Calculated properties

At the DFT-r2SCAN level, Li4RhHfO6 [C2] shows an energy of formation of -2.3 eV/atom.

At the r2SCAN+rVV10 level, Cs2In2Bi2O [C2/m] shows an electrons per atom (filled shells, Cs 5p) of 5.9, a band centre from the valence band top (filled shells, Cs 5p) of -9.04 eV, an electrons per atom (filled shells, In 5s) of 1.1, a band centre from the valence band top (filled shells, In 5s) of -5.08 eV, an electrons per atom (filled shells, In 5p) of 1.5 and a band centre from the valence band top (filled shells, In 5p) of -3.52 eV.

At the r2SCAN+rVV10 level, KGe2Te4 [Cm] shows a mean Bader charge (K) of 0.81 e, a mean Bader charge (Ge) of 0.43 e and a mean Bader charge (Te) of -0.42 e.

At the DFT-r2SCAN level, Sc2Co2Zn [Immm] shows an energy of formation of -0.3 eV/atom.

At the DFT-r2SCAN level, BaSrBr2F2 [P4mm] shows a nearest neighbours (Sr–F) of 2.54 Å, a nearest neighbours (Ba–F) of 2.65 Å, a nearest neighbours (Br–F) of 3.31 Å and a nearest neighbours (Ba–Br) of 3.34 Å.

At the DFT-r2SCAN level, ScTiFe2 [P4/mmm] shows a nearest neighbours (Ti–Fe) of 2.60 Å and a nearest neighbours (Sc–Fe) of 2.84 Å.

According to r2SCAN+rVV10, BaSnSe2F [P4/nmm] has a states at the Fermi level of 0.31 per eV per atom.

According to DFT-r2SCAN, pyrite-type osmium diselenide has an interband onset of 1.40 eV, a sunlight absorbed by an opaque piece of 57 %, a daylight through a 10 nm film of 25 % and a mean interband ε2 from 800 to 2500 nm of 0.86.

At the DFT-r2SCAN level, In5Ga4Sn [Cm] shows a states at the Fermi level per eV per atom of its element (In 5s) of 0.092, a states at the Fermi level per eV per atom of its element (In 5p) of 0.27, a states at the Fermi level per eV per atom of its element (Ga 4s) of 0.080, a states at the Fermi level per eV per atom of its element (Ga 4p) of 0.30, a states at the Fermi level per eV per atom of its element (Sn 5s) of 0.064 and a states at the Fermi level per eV per atom of its element (Sn 5p) of 0.42.

At the r2SCAN+U level, Cu2NiO4 [C2/m] shows a distance to the next valence band of its spin of 0.08 eV.

At the DFT-r2SCAN level, YCo4Si2 [P42/mnm] shows a nearest neighbours (Co–Si) of 2.35 Å and a nearest neighbours (Y–Si) of 2.81 Å.

At the DFT-r2SCAN level, Ta2V4Si3C3 [C2/c] shows a nearest neighbours (V–C) of 2.03 Å, a nearest neighbours (Ta–C) of 2.17 Å and a nearest neighbours (V–Si) of 2.54 Å.

At the DFT-r2SCAN level, NpMoO4(OH)2 [P-1] shows an energy above hull of 111 meV/atom, a cohesive energy of 5.31 eV/atom, a density of 6.39 g/cm³ and a formation energy with spin-orbit coupling of -2.141 eV/atom.

At the DFT-r2SCAN level, PtAu3In2 [C2/m] shows a states at the Fermi level of 0.30 per eV per atom.

According to r2SCAN+rVV10, Cu2MgI4 [P-42m] has a nearest neighbours (Cu–I) of 2.61 Å and a nearest neighbours (Mg–I) of 2.73 Å.

According to r2SCAN+rVV10, SrAl2Se2S2 [Cccm] has a quadrupole coupling size (Al) of 4.08 MHz, a highest NQR line (Al) of 1.20 MHz, a field gradient Vzz (Se) of -11.7 ×10²¹ V/m², a field gradient's asymmetry (Se) of 0.61, a field gradient Vzz (S) of -4.75 ×10²¹ V/m² and a field gradient's asymmetry (S) of 0.69.

At the DFT-r2SCAN level, WCo2Ir [Ama2] shows a field gradient Vzz (W) of 12.1 ×10²¹ V/m² and a field gradient's asymmetry (W) of 0.08.

According to DFT-r2SCAN, BaIr2Zn2B [P4/mmm] has an elastic constant (C11) of 314 GPa, an elastic constant (C12) of 82.0 GPa, an elastic constant (C13) of 36.0 GPa, an elastic constant (C33) of 122 GPa, an elastic constant (C44) of 60.8 GPa and an elastic constant (C66) of 83.0 GPa.

According to r2SCAN+rVV10, In9SnTe6 [I4/m] has a colour CIELAB (L*) of 83, a colour CIELAB (a*) of 0.00, a colour CIELAB (b*) of 2 and a colour CIELAB (C*) of 2.

At the r2SCAN+rVV10 level, potassium calcium bromide [Cmcm] shows a hole mass (along c) of 2.0 m_e, a hole mass (along b) of 2.3 m_e and a hole mass (along a) of 2.8 m_e.

According to r2SCAN+rVV10, RbGeCl5 [Imm2] has a volume of 33 Å³/atom.

According to DFT-r2SCAN, V3AuC2 [P63/mmc] has a field gradient Vzz (C) of 0.44 ×10²¹ V/m² and a field gradient's asymmetry (C) of 0.00.

At the DFT-r2SCAN level, Nb3Se3S [P63/m] shows a mean interband ε2 from 800 to 2500 nm of 11.

At the DFT-HSE06 level, NaSbI4 [C2/m] shows a calculated least direct gap of 2.17 eV, a calculated band gap with spin-orbit coupling of 1.74 eV and a calculated least direct gap with spin-orbit coupling of 1.83 eV.

According to DFT-r2SCAN, MgRh2Al [P4/mmm] has a volume of 14 Å³/atom.

According to DFT-r2SCAN, Ca3Rh2Zn4 [C2/m] has a mean Bader basin volume (Ca) of 14.2 Å³, a mean Bader basin volume (Rh) of 26.4 Å³ and a mean Bader basin volume (Zn) of 21.9 Å³.

At the DFT-HSE06 level, Rb4SnO4 [P-1] shows a calculated band gap of 3.8 eV.

At the DFT-r2SCAN level, Ca2Cu7Al3 [P2/m] shows a unscreened plasma energy of free electrons of 5.82 eV, a least unscreened plasma energy over polarisations of 4.91 eV, a lowest plasmon of 12.89 eV, a plasmonic quality −ε1/ε2 at 633 nm of 1.6, a sunlight absorbed by an opaque piece of 26 % and a daylight through a 10 nm film of 47 %.

According to DFT-r2SCAN, Ta2O5 [Pmmn] has a bulk over shear modulus of 3.49, a longitudinal sound speed of 6.25 km/s, a transverse sound speed of 2.85 km/s, a mean sound speed of 3.21 km/s, a Debye temperature of 398 K and a minimum lattice thermal conductivity of 1.2 W/(m K). As measured, Ta2O5 (phase not stated) has a longitudinal speed of sound of 4.8 km/s (textured polycrystalline sputtered film) and a transverse speed of sound of 2.6 km/s (textured sputtered film, surface acoustic waves).

According to DFT-r2SCAN, BaLaCdNbO6 [P1] has an electron density of states mass of 3.5 m_e, an effective density of conduction states at 300 K of 1.6e+20 per cm³, a distance to the next conduction band of 0.22 eV, a hole mass of 1.2 m_e, a hole density of states mass of 2.2 m_e and an effective density of valence states at 300 K of 7.9e+19 per cm³.

At the r2SCAN+rVV10 level, C10H6AgNO2 [C2/c] shows an electrons per atom (filled shells, Ag 4d) of 9.9, a band centre from the valence band top (filled shells, Ag 4d) of -2.09 eV, an electrons per atom (filled shells, C 2p) of 2.6, a band centre from the valence band top (filled shells, C 2p) of -5.65 eV, an electrons per atom (filled shells, O 2p) of 4.7 and a band centre from the valence band top (filled shells, O 2p) of -4.03 eV.

At the DFT-r2SCAN level, AgAl [Pmmn] shows an absorption of a small sphere in water (400 to 700 nm) of 8.3 μm²/μm³ and an absorption of a small sphere in water (700 to 1350 nm) of 3.2 μm²/μm³.